Task: estimate the r²SCAN result for InMgTm (P-62m).
Answer: permittivity at 633 nm (ε1) -5.3 and permittivity at 633 nm (ε2) 29

Q: What does r²SCAN give for Ca4ZnGa (P4/mmm)?
A: The permittivity at 633 nm (ε1) is -9.6 and the permittivity at 633 nm (ε2) is 7.4.

Task: estimate the r²SCAN result for Au3PtSr2 (Pmm2).
Answer: permittivity at 633 nm (ε1) 2.1 and permittivity at 633 nm (ε2) 10

Task: estimate the r²SCAN result for RbOsIrP2 (I-4m2).
Answer: permittivity at 633 nm (ε1) 12 and permittivity at 633 nm (ε2) 10